Computed values

r2SCAN ΔSCF on r2SCAN+rVV10 geometries run on bare Rh(111), surface Rh atom (bonded to 9 Rh, and to O of the adsorbate; level with the adsorbate-free surface's top heavy atom) beside intact adsorbed RuO4, coverage 1.01 per nm² (remark: its lab check passed, but had no case like this; partly dissociated, with a bond stretched by over 18%; at best metastable, as a reacted form is lower) finished: core-level Rh 3d5/2 binding energy (from the Fermi level, calibrated to one measured line) = 306.78 eV, core-level Rh 3d5/2 binding-energy shift (relative to the substrate's own line) = -0.44 eV, initial-state part of the Rh 3d5/2 shift (relative to the substrate's own line) = -0.44 eV, final-state (screening) part of the Rh 3d5/2 shift (relative to the substrate's own line) = 0.00 eV